Computed values

At the r2SCAN level, tetragonal AlFeGa (I4mm) shows a volume of 12.9 Å³ per atom.
At the r2SCAN level, YMn4Al8 (I4/mmm) shows a largest atomic moment of 2.74 μB, a magnetisation of 0.00 T, a size of the spin polarisation at Fermi level of 0.00 % and a lead of parallel spins over the best other order of -20 meV per magnetic atom.
According to r2SCAN, monoclinic C2ScZr3 (P2/m) has a volume of 17.4 Å³ per atom.
According to r2SCAN+rVV10, trigonal Li4Mg2S4Sb2Sr3 (P-3m1) has a volume of 23.9 Å³ per atom.
At the r2SCAN level, tetragonal GeLa2Na2O10Ti2 (I4/mmm) shows a formation energy of -3.03 eV per atom.
According to r2SCAN, trigonal Bi2PdPt (P-3m1) has a volume of 22.8 Å³ per atom.
According to r2SCAN, cubic Al2FeNi (Fm-3m) has a density of 5.91 g/cm³, an energy above competing phases of 37 meV/atom, a cohesive energy of 4.57 eV/atom and a states at Fermi level of 0.31 per eV per atom.
At the r2SCAN level, NaInN (P63/mmc) shows a formation energy of -0.05 eV per atom.
According to r2SCAN, hexagonal Fe12KSb3Sn3 (P-62m) has a volume of 18.1 Å³ per atom.
According to r2SCAN, tetragonal Ge3Ti4W (I4/mcm) has a volume of 15.7 Å³ per atom.
At the r2SCAN level, rhombohedral KP4Pa2Sc (R-3m) shows a shear modulus of 39 GPa and a Young's modulus of 98 GPa.
At the r2SCAN level, cubic O12PbTl4U3 (Im-3m) shows a volume of 16.9 Å³ per atom.
At the r2SCAN+rVV10 level, Rb3LaO3 (C2/m) shows a density of 4.25 g/cm³, an energy above competing phases of 94 meV/atom and a cohesive energy of 4.20 eV/atom.
According to r2SCAN, a (311)-oriented orthorhombic Ga2IrNi6Zn3 surface (Pmmm) (remark: on (311), next to Ir) has a barrier to splitting gaseous CH4 in r2SCAN of 0.40 eV, a barrier to splitting adsorbed CH4 in r2SCAN of 0.47 eV and a transition-state energy for splitting CH4 in r2SCAN of 0.40 eV.
At the r2SCAN level, monoclinic Al2MgO4 (Cm) shows a shear modulus of 108 GPa and a Young's modulus of 275 GPa. When Al2MgO4 (Fd-3m) is measured, the shear modulus is 108 GPa. When Al2MgO4 (spinel, Fd-3m) is measured, the Young's modulus is 238 GPa (ceramic, 298 K).
At the r2SCAN level, a dilute Cu solute in Zr5CN4 (Cmcm) shows a heat of solution of Cu of 1.95 eV, a heat of solution of Cu at saturation of 2.06 eV, a change of volume by one atom of Cu of 8.9 Å³ and an excess of the heat at saturation over that from the element of 0.11 eV.
According to r2SCAN, KAg2VS4 (I-42m) has a volume of 23.4 Å³ per atom.
According to r2SCAN+rVV10, the (10-17) surface of Th2CSe (R-3m) has a work function of 3.10 eV.
According to r2SCAN, a (01-12)-oriented trigonal Al3Bi4Ir3La2O18 surface (P-3) has a surface energy of 1.23 J/m².
According to learned potential, on a structure that it relaxed and DFT didn't, a (10-12)-oriented hexagonal As5Co2Mn3 surface (P6_3/mmc) (slab: large) has an adsorption energy of H by a learned potential, on a structure that it relaxed and DFT didn't of -0.15 eV, an adsorption energy of S by a learned potential, on a structure that it relaxed and DFT didn't of -0.49 eV and an adsorption energy of H less that of S by a learned potential, on a structure that it relaxed and DFT didn't of 0.34 eV.
At the r2SCAN level, tetragonal HMg8N6Na2P8RbTh6 (I4/mmm) shows a formation energy of -1.27 eV per atom.
According to HSE06, monoclinic Bi3S6Sb (P2_1/m) has a calculated band gap of 1.55 eV.
At the r2SCAN level, interstitial H in FePd6Pt4Cd (P4/mmm) shows a binding energy of one added H atom of 0.14 eV, a volume that one added H atom takes up of 3.6 Å³, a change of the cell's net moment with one H atom added of -1.03 μB and a net moment lost on adding one H atom of 1.03 μB.
At the r2SCAN level, a (010)-oriented monoclinic FMgO5Sr2Ta surface (Cm) shows a surface energy of 1.29 J/m².
According to r2SCAN, monoclinic Ca4Cu3Ga (Pm) has a bulk modulus of 39 GPa.
At the RPBE against the same mixture relaxed again level, C54 Ge2Ti (compare: mixture) shows an energy in RPBE above the mixture of its competing phases of 12 meV per atom.
According to r2SCAN, a (201)-oriented orthorhombic Ni2PTb surface (Pnma) (spin-paired calculation) has a work function of 3.44 eV.
According to r2SCAN, rhombohedral AsCsF6 (R-3m) has a shear modulus of 6 GPa and a Young's modulus of 15 GPa.
According to r2SCAN+rVV10, NaAgSiS3 (P21) (no spin) has a calculated band gap of 2.56 eV.
At the r2SCAN+rVV10 level, trigonal As2CaO6 (P-31m) shows a net magnetic moment of 0.00 μB per atom.
At the B3LYP level, Cu16Zn8ThGe7S32 (Cm) shows a calculated band gap of 1.72 eV.
According to r2SCAN, trigonal Hg2N11Zr12 (P-3m1) has a formation energy of -1.73 eV per atom.